Zn₂CdBe₃Te₆ in P3m1, No. 156, point defect As(Te) (site 2 of 6), 1 in 24 | r²SCAN | calculated largest energy gap near the Fermi level: 1.749 eV | calculated energy of the lowest unoccupied state relative to the highest occupied state: 0.000 eV
Co₅Fe₃Mn₃Si₅ in R3m, No. 160 | MACE-MPA-0 (machine-learned potential) | formation energy from the elements: -0.44 eV per atom